DFT results

hexagonal Y5As3 (P6_3/mcm) by DFT-r2SCAN => elastic shear modulus 48 GPa, elastic modulus (E) 120 GPa
hexagonal BaHg2Te3 (P-62m) by DD-r2SCANH with spin-orbit coupling => DD-r2SCANH minimum direct gap minus fundamental gap 0.01 eV
rhombohedral BeGaAsTe (R3m) by r2SCAN+rVV10 => elastic shear modulus 44 GPa, elastic modulus (E) 109 GPa
hexagonal RbAg2 (P6/mmm) by r2SCAN+rVV10 => net magnetization 0.0 Bohr magnetons per atom
tetragonal AgZn2BO4 (I-42m) by DFT-HSE06 => theoretical band gap 2.1 eV
Ba2SrTeO6 (C2/m) by DFT-HSE06 => theoretical minimum direct energy gap 5.48 eV, theoretical fundamental gap including spin–orbit effects 5.36 eV, theoretical density 6.15 g cm⁻³, E_hull (compound itself excluded from the hull) -42 meV atom⁻¹
tetragonal Bi2O3 (P-42_1c) by r2SCANh => theoretical band gap 2.8 eV [lab value: band gap = 2.58 eV (β, indirect)]
orthorhombic Nb3CAs (Cmcm), (010) surface plane by DFT-PBEsol => surface energy per unit area 1.9 J m-2
rhombohedral Pb3Bi4O9 (R3), (11-20) surface plane by DFT-r2SCAN => surface energy per unit area 0.2 J m-2
orthorhombic DyNiB4 (Pbam) by DFT-r2SCAN => formation energy from the elements -0.6 eV per atom
cubic Ba4Hf3TaO12 (Im-3m) by DFT-r2SCAN => B0 176 GPa
Li2MgCrRe2B6P12 (Cm) by DFT-HSE06 => net magnetization 0.0 Bohr magnetons per atom
NaInP (C2/m), bands: hse06, direction: fastest, kelvin: 300, field: 100, length: 50 by ensemble Monte Carlo (on r2SCAN's valleys corrected by HSE06) (remark: with couplings borrowed from higher states) => longitudinal electron mobility (∥ E, Monte Carlo) 250 cm²/Vs
tetragonal MgAl2Se4 (I-4) by r2SCAN+rVV10 => theoretical density 3.72 g cm⁻³, E_hull (compound itself excluded from the hull) -20 meV atom⁻¹, cohesive energy per atom 4.03 eV per atom
trigonal MgSi7C7 (P3m1) by DFT-HSE06 => theoretical band gap 2.1 eV
trigonal Cu2InGaO4 (P-3m1), temperature: 300 by Boltzmann equation in PET-MAD, on a structure that the potential relaxed and DFT didn't => average lattice thermal conductivity at 300 K from the Boltzmann transport equation with a machine-learned potential 12.14 W/(m·K), largest eigenvalue of the κl tensor at 300 K (MLIP + BTE) 19.23 W/(m·K), κL along the lowest-κ direction at 300 K (MLIP, BTE) 8.59 W/(m·K), max/min LTC anisotropy at 300 K (MLIP-BTE) 2.24, mean phonon thermal conductivity κph at 300 K for isotopically pure material (Boltzmann transport, machine-learned force field) 12.30 W/(m·K), average phonon linewidth-to-frequency ratio at 300 K from the Boltzmann transport equation with a machine-learned interatomic potential 3.00 %
calcite-type AlBO3 (R-3c), temperature: 300 by Boltzmann equation in PET-MAD, on a structure that the potential relaxed and DFT didn't => ratio of coherences' conductivity κC to total lattice thermal conductivity at 300 K (Boltzmann equation, machine-learned force field) 1.27 %, relative contribution of four-phonon processes to the scattering of heat-carrying modes at 300 K, from the Boltzmann transport equation with a machine-learned potential 3.5 %, mean free path above which phonons carry half of the heat at 300 K (Boltzmann transport, machine-learned potential) 36.3 nm, a-axis lattice thermal conductivity at 300 K (BTE, machine-learned potential) 41.01 W/(m·K), κph,b (300 K, MLIP + BTE) 41.01 W/(m·K), lattice thermal conductivity along the c axis at 300 K (BTE, MLIP) 39.78 W/(m·K)
tetragonal LiZr2ON2 (I4/mmm) by DFT-r2SCAN => volume 11 Å³/atom
tetragonal PON (I4_1/a) by a learned potential, quasi-harmonic to first order, on a structure that the potential relaxed and DFT didn't => mean linear thermal expansivity at 300 K calculated with a machine-learned force field (MLFF) 6.9 ×10⁻⁶ K⁻¹, MLIP-predicted mode-averaged Gruneisen parameter at T = 300 K 0.13, MLIP-predicted isochoric thermal pressure coefficient at 300 K 0.20 MPa/K, a-axis CTE at 300 K (MLIP) -2.8 ×10⁻⁶ K⁻¹, MLIP-predicted axial thermal expansion coefficient αb at 300 K -2.8 ×10⁻⁶ K⁻¹, thermal expansion coefficient along the c axis at 300 K from a machine-learned potential 26.3 ×10⁻⁶ K⁻¹
orthorhombic MnTiO4 (Cmmm), (110) surface plane by r2SCAN+U => surface energy per unit area 1.3 J m-2
chalcopyrite-type LiPN2, temperature: 300, grain: 20 by Boltzmann equation in r2SCAN => isotropic average of the lattice thermal conductivity tensor at 300 K (Boltzmann transport, r2SCAN meta-GGA) 45.68 W/(m·K), κ_lat along the lowest-conductivity axis (T = 300 K, BTE, r²SCAN) 43.15 W/(m·K), max-to-min anisotropy ratio of the phonon thermal conductivity at 300 K from r²SCAN BTE calculations 1.18, mean relative phonon linewidth at 300 K (BTE, r2SCAN) 0.50 %, relative coherence contribution to the lattice thermal conductivity at 300 K (BTE, r2SCAN) 0.94 %, isotropically averaged lattice contribution to the thermal conductivity for a crystallite size of 20 nm at 300 K (DFT, r2SCAN) 11.8 W/(m·K)
trigonal SrCaScN2 (P3m1) by DFT-r2SCAN => elastic shear modulus 20 GPa, elastic modulus (E) 53 GPa
trigonal Sr2BiCoTi2O9 (P-3m1) by r2SCAN+rVV10 => B0 200 GPa
triclinic (PH4)Cl·3HF (P1) by r2SCAN+rVV10 => volume 11 Å³/atom
K2NaGaH2F4 (I4/mmm) by r2SCAN+rVV10 => elastic shear modulus 26 GPa, elastic modulus (E) 66 GPa
pyr-FeF3, temperature: 300 by Boltzmann equation in PET-OMat, on a structure that the potential relaxed and DFT didn't (remark: without scattering by spins) => κph,b (300 K, MLIP + BTE) 4.81 W/(m·K), lattice thermal conductivity along the c axis at 300 K (BTE, MLIP) 4.81 W/(m·K)
tetragonal Li2GeV2O8 (P-4), (001) surface plane by DFT-r2SCAN (remark: may be polar) => surface energy per unit area 2.1 J m-2
trigonal CsKZn2As2 (P-3m1) by r2SCAN+rVV10 => theoretical density 4.50 g cm⁻³, E_hull (compound itself excluded from the hull) 2 meV atom⁻¹, cohesive energy per atom 2.45 eV per atom
tetragonal Ti6Fe6H (P4/mmm) by DFT-r2SCAN => elastic shear modulus 67 GPa, elastic modulus (E) 168 GPa
TlBa2F7 (P21/c) by r2SCAN+rVV10 => net magnetization 0.0 Bohr magnetons per atom
HgNbHSe2 (P-6m2) by r2SCAN+rVV10 => net magnetization 0.0 Bohr magnetons per atom
orthorhombic KBa2AlTe4 (Pnma) by r2SCAN+rVV10 => volume 37 Å³/atom